Computed values

formula & space group & method & remark & result \\
\hline
triclinic DyPSeS$_{3}$ & P-1 & HSE06 & 4f levels left out & calculated minimum vertical gap between the valence and conduction bands 2.92 eV \\
triclinic KCuAuBr$_{6}$ & P1 & r2SCAN+rVV10 shifted to the HSE06 gap & - & refractive index n at 42° from [100] (λ = 589 nm) 1.70; refractive index n at 49° from [100] (λ = 589 nm) 2.95; principal index of refraction at λ = 589 nm with vibration direction 42° from c 3.54 \\
monoclinic NaPb$_{2}$OsO$_{6}$ & P2$_{1}$/c & r2SCAN & - & magnetic moment per atom 0.1 μB per atom \\
tetragonal BaPd$_{4}$Sn$_{4}$ & I4/m & r2SCAN & - & elastic constant C$_{11}$ 121 GPa; elastic constant C$_{12}$ 84.7 GPa; elastic constant C$_{13}$ 41.5 GPa; elastic constant C$_{33}$ 179 GPa; elastic constant C$_{44}$ 12.8 GPa; elastic constant C$_{66}$ 38.7 GPa \\
cubic ZrFe$_{2}$Zn$_{20}$ & Fd-3m & r2SCAN & - & ⟨q$_{Bader}$⟩(Zr) 1.39 e; ⟨q$_{Bader}$⟩(Fe) -0.15 e; ⟨q$_{Bader}$⟩(Zn) -0.05 e \\
LaMnFeC2 & I-4m2 & r2SCAN & - & local magnetic moment on La -0.09 Bohr magnetons; local magnetic moment on Mn 1.84 Bohr magnetons; local magnetic moment on Fe 1.07 Bohr magnetons; local magnetic moment on C -0.13 Bohr magnetons \\
HgSbI & C2/m & r2SCAN+rVV10 & - & atomic volume 35 A^3/atom \\
Ni2WC8N8 & I4/mcm & r2SCAN & - & modulus of rigidity 18.1 GPa; Young's modulus 46.6 GPa; lateral contraction ratio ν 0.29; density 2.27 g/cm³; bulk modulus 34.3 GPa; universal anisotropy index A^U 19 \\
monoclinic CsRh$_{5}$Se$_{8}$ & C2/m & r2SCAN & - & formation energy from the elements -0.6 eV/atom \\
SrAl2S4 & Cccm & HSE06 & - & calculated minimum vertical gap between the valence and conduction bands 5.02 eV; calculated SOC-corrected band gap 5.00 eV \\
monoclinic V$_{8}$CrAl$_{2}$ & C2/m & r2SCAN & - & Drude plasma energy ħΩ_p 1.94 eV; root-mean-square Fermi velocity 1.79 ×10⁵ m/s; ρ·λ 26.0 ×10⁻¹⁶ Ω m²; lowest free-carrier plasma energy 1.24 eV; ω$_{p}$,max 2.46 eV; resistivity–mean free path product along the best axis 16.7 ×10⁻¹⁶ Ω m² \\
MgTiCu4 & P4/mmm & r2SCAN & - & electric field gradient V$_{zz}$ at Mg 0.35 ×10²¹ V/m²; Mg-site field-gradient asymmetry parameter 0.00; magnitude of e²qQ/h at the Mg site 1.67 MHz; highest pure quadrupole resonance frequency of magnesium 0.500 MHz; electric field gradient V$_{zz}$ at Ti 1.15 ×10²¹ V/m²; Ti-site field-gradient asymmetry parameter 0.00 \\